First-principles data

formula  symmetry  case  method  remark  result
La6Ge2Te3Se  C2/m  (100) surface, ending in La over LaGeTe  r2SCAN+rVV10  -  mean tensile surface stress (τ11 + τ22)/2 0.8 N/m
hexagonal NiAgO2(10-11) slab  P63/mmc, hexagonal  outermost layer half a layer of Ni, subsurface O  r²SCAN  -  mean tensile surface stress (τ11 + τ22)/2 1.3 N/m
orthorhombic CaAlO4B(130) slab  Ccc2, orthorhombic  outermost layer O, subsurface O (out of 3 O), CaAl, AlO, O2B, 2 O (out of 3 O), O and CaB, from the bulk band edges  HSE06  -  CBM depth below vacuum 2.25 eV
α-GaN  -  Sc(Ga)–Sc(Ga)  r²SCAN  -  minimum energy found with respect to the nearest pair for charge 0 and defect–defect distance 4.5 Å 0.01 eV
SrSnV2O8  C2/c  -  r2SCAN with HSE06 band edges  only lower bounds  p-type pinning energy E_pin(p) − E_VBM 1.60 eV; n-type pinning energy below the conduction band minimum 0.66 eV
rhombohedral MnGeTe3  R-3, rhombohedral  -  r2SCAN+rVV10  -  exfoliation energy 20.9 meV Å⁻²; exfoliation energy 87 meV atom⁻¹; single-layer electronic density of states at the Fermi energy 0.49 per eV per atom; Φ_monolayer 5.10 eV
monoclinic Sn2Ba3P4  P21/c, monoclinic  self-trapped hole (STH)  r2SCAN+rVV10  no self-trapped carrier was found  polaron binding energy 0.00 eV
tetragonal ZrBaN2  P4/nmm, tetragonal  K(Ba)  DD-RSH-CAM  -  transition level ε(0/-) measured from the VBM 0.22 eV; transition level ε(0/-) measured down from the CBM 2.15 eV